DFT results

At the DFT-r2SCAN level, the (010) surface plane of monoclinic HfO<sub>2</sub> (#14) (7.7 Å thick layer) shows a surface energy of 2.89 J/m2.

At the DFT-PBE level, the (010) surface plane of orthorhombic TiSiO<sub>4</sub> (#65) (6.4 Å thick layer) shows a surface energy of 0.65 J/m2.